Calculated properties

Q: What does HSE give for Cs3Sr2PbBr9 (P-3m1)?
A: The calculated E_gap is 4.84 eV.

Task: estimate the r²SCAN+rVV10 result for Pu3ScTl4S8 (R-3m).
Answer: calculated E_gap 0.65 eV

Task: estimate the HSE result for Al4La17Si9N33 (F-43m).
Answer: calculated E_gap 2.68 eV

Task: estimate the r²SCAN+U result for V2MgO4 (P1).
Answer: calculated E_gap 0.92 eV

Q: What does HSE give for NpCe3Ca2N6 (C2/m)?
A: The calculated E_gap is 0.05 eV.

Q: What does GW (G0W0 from r²SCAN) give for BeCsF3 (Pnma)?
A: The calculated E_gap is 11.51 eV.

Q: What does r²SCAN give for RuNi3Y2P4 (P-4m2)?
A: The calculated E_gap is 0.00 eV.

Q: What does HSE give for RhMgKF6 (Imma)?
A: The calculated E_gap is 3.77 eV.

Task: estimate the r²SCAN result for AgZn2GaS4 (I-42m).
Answer: calculated E_gap 2.04 eV

Task: estimate the HSE result for Np4KO12 (Im-3m).
Answer: calculated E_gap 1.78 eV

Q: What does HSE give for Cs2PSe5 (P-1)?
A: The calculated E_gap is 2.33 eV.

Task: estimate the HSE result for GaHoRb2I6 (R-3) (remark: 4f levels left out).
Answer: calculated E_gap 3.35 eV

Q: What does HSE give for CaCd3(CO3)4 (R32)?
A: The calculated E_gap is 5.06 eV.

Q: What does HSE give for PbTi(PO4)2 (C2/c)?
A: The calculated E_gap is 4.24 eV.

Q: What does r²SCAN+U give for ZnCoSi2O6 (C2/c)?
A: The calculated E_gap is 3.72 eV.

Task: estimate the r²SCAN+rVV10 result for Ti2CuTe4 (Fd-3m).
Answer: calculated E_gap 0.00 eV

Q: What does HSE give for C6H11N7O4 (P-1)?
A: The calculated E_gap is 3.71 eV.

Q: What does HSE give for Ca(HSeO3)2·H2O (P-1)?
A: The calculated E_gap is 5.85 eV.

Q: What does r²SCAN give for Ga3AgPt4Sr2 (P-4m2)?
A: The calculated E_gap is 0.00 eV.

Q: What does HSE give for AlMg2SbO6 (R3)?
A: The calculated E_gap is 5.19 eV.

Task: estimate the HSE result for MoAlLaO6 (P312).
Answer: calculated E_gap 3.66 eV

Task: estimate the HSE result for PaLa2Cs3S6 (C2/m).
Answer: calculated E_gap 0.00 eV

Task: estimate the HSE result for C19H21NO3 (P1).
Answer: calculated E_gap 5.04 eV

Q: What does HSE give for CeCoPa2O8 (P2/m)?
A: The calculated E_gap is 2.92 eV.